Compound, Space group, System, Method, Remark, Result
solid Ti(C9H7)(NMe2)Cl2 (C9H7 has SMILES c1cc[c-]2cccc2c1), -, "molecular crystal, space group P212121, 4 formula units per primitive cell", r2SCAN-D4//rev-vdW-DF2, the same calculation in rev-vdW-DF2 missed its lab check on differences between like compounds, static sublimation energy (no vibrations) 108.3 kJ/mol; sublimation enthalpy at 298 K (estimated as the static energy minus 2RT) 103.3 kJ/mol; D4 dispersion part of the static sublimation energy 60.1 kJ/mol
α-quartz SiO2(10-10) with 7.6 vicinal silanols per nm², -, "surface O atom (bonded to H and Si; accepting an H bond from O, donating an H bond to O; 0.3 Å below the surface's top heavy atom; one of 5 alike)", HSE06 ΔSCF on r2SCAN+rVV10 geometries, "its lab check passed, but had no case like this", "core-level O 1s binding energy (from the vacuum level, calibrated to one measured line) 538.89 eV; core-level O 1s binding-energy shift (relative to the substrate's own line) 0.80 eV"
the intrinsic stacking fault on (111) in a random fcc Cu0.917Ti0.083 alloy, -, without segregation, DFT (r2SCAN), this method probably overstates the magnetism; rough, expansion normal to the fault 0.00 Å
"SiH2(SiH3)-SiH3 + OH⁻ + N(CH3)4⁺ (aqueous Si–Si cleavage, Si cluster model)", -, "3 further explicit waters, etchant at 1 mol/L, its parts already together, associative path", r2SCAN-D4/SMD//B3LYP-D4, "this method missed its lab check; no saddle was found, so a constrained structure stands in for it", "Gibbs energy of the second transition state relative to the separated reactants (Si-Si breaks, 25 °C) 59.7 kJ/mol"
3-atom tungsten nucleus on the clean monoclinic HfO2(-111) surface, -, lowest heaped or upright form, r2SCAN+rVV10, -, shortest W-W distance within the cluster 2.28 Å; shortest distance to a surface O atom 2.13 Å; net Bader charge on the cluster 0.60 e; net Hirshfeld spin moment on the cluster 0.0 μB; adhesion energy against the free cluster frozen in this shape (positive if bound) 5.82 eV
"bare TaN(100) in the cubic structure following chlorine adsorption, 2.6 × 10¹⁴ cm⁻² Cl added", -, "reaction Cl(g) → Cl(surface), 0.77 nm² cell", RPBE//r2SCAN+rVV10, not checked against measurements; the starting surface has a lower form, mean reaction energy (from zero up to this coverage) -3.74 eV
β-Ga2O3, -, "vacant oxygen site, on the O site with 3 Ga neighbours at a mean 1.91 Å, net spin 0 μB at charge +2 and 1 μB at charge +1, in a metastable form at charge +2", DFT (r2SCAN), one charge is never the lowest (negative U); such energies were too low in their lab check, vertical photoionization energy (electron release from charge +1) 2.55 eV
wurtzite CoO(0001) with 5.7 bridging OH per nm² (a model of native cobalt oxide), -, "reaction [C5H7O2]* + Hf(NMe2)4 → NMe2* + [C5H7O2]Hf(NMe2)3* (Hf(NMe2)4 = tetrakis(dimethylamido)hafnium) at a full inhibitor layer of acetylacetone (enol) (bound by Hacac + OH* → C5H7O2* + H2O; 2.8 per nm²), 1.40 nm² cell", HSE06-D3(BJ)//r2SCAN+rVV10, "not checked against measurements; a surface atom is drawn up, over an unknown barrier; other bonds change too", reaction energy (from the separated reactants to the adsorbed products) 0.72 eV
Ge dangling bond with two Ge and one O back bonds near the Ge(001)/GeO2 interface, -, "0.9 Å into the Ge from interface 1, total charge +1, reaction: Ge-H → bare Ge + H in a nearby bond", r2SCAN + transition-state theory with a kT/h prefactor, "one path at one site in one model; more than one step, with one saddle converged; a carrier stays in the bands, so the reacting atoms have another charge; not checked against measurements", log10 of the zero-point-corrected forward rate per second (at 125 °C) -9.0; log10 of the zero-point-corrected forward rate per second (at 400 °C) 0.2; log10 of the zero-point-corrected reverse rate per second (at 125 °C) 6.3; log10 of the zero-point-corrected reverse rate per second (at 400 °C) 9.3
β-Si3N4, "P6_3/m, hexagonal", "substitutional phosphorus on the nitrogen site, 6h N site, charge +1, 1 unpaired electron, no free-carrier scattering, 1e20 defects/cm³", PBEsol (partly with r2SCAN force constants) + T-matrix and Boltzmann transport, "the same calculation in r2SCAN missed its lab check on dopants that give free carriers; the defect's scattering is probably a little low; leaves out scattering by the defect's spin or reorientation; this method makes the pure crystal's conductivity far too high; rough, as an atom is too loosely held to be harmonic", mean phonon-defect scattering rate (2 THz) 22 ns⁻¹; mean phonon-defect scattering rate (3 THz) 100 ns⁻¹; mean phonon-defect scattering rate (4 THz) 160 ns⁻¹; mean phonon-defect scattering rate (6 THz) 100 ns⁻¹; mean phonon-defect scattering rate (8 THz) 120 ns⁻¹; mean phonon-defect scattering rate (12 THz) 130 ns⁻¹
bare Cu(111), -, "surface Cu atom (bonded to 9 Cu, and to Cl of the adsorbate; level with the adsorbate-free surface's top heavy atom; one of 4 alike) beside reacted SiMeCl3 (split into CH3Cl2Si (on Cu) and Cl (on Cu)), coverage 1.14 per nm²", r2SCAN ΔSCF on r2SCAN+rVV10 geometries, "its lab check passed, but had no case like this; other products may be lower", "core-level Cu 2p3/2 binding energy (from the Fermi level, calibrated to one measured line) 932.59 eV; core-level Cu 2p3/2 binding-energy shift (relative to the substrate's own line) -0.21 eV; initial-state part of the Cu 2p3/2 shift (relative to the substrate's own line) -0.35 eV; final-state (screening) part of the Cu 2p3/2 shift (relative to the substrate's own line) 0.14 eV"
Si2N2O, "Cmc2_1, orthorhombic", "vacant silicon site adjacent to an oxygen antisite on the nitrogen site, charge -3", DFT (r2SCAN), such values missed their lab check, initial-state O 1s binding-energy shift from the perfect crystal (one atom 0.9 Å from the defect's centre) -2.11 eV; initial-state O 1s binding-energy shift from the perfect crystal (one atom 2.0 Å from the defect's centre) -1.87 eV; initial-state N 1s binding-energy shift from the perfect crystal (one atom 2.1 Å from the defect's centre) -1.90 eV; initial-state O 1s binding-energy shift from the perfect crystal (one atom 2.2 Å from the defect's centre) -1.85 eV; initial-state N 1s binding-energy shift from the perfect crystal (one atom 2.7 Å from the defect's centre) -4.02 eV; initial-state N 1s binding-energy shift from the perfect crystal (one atom 3.0 Å from the defect's centre) -3.87 eV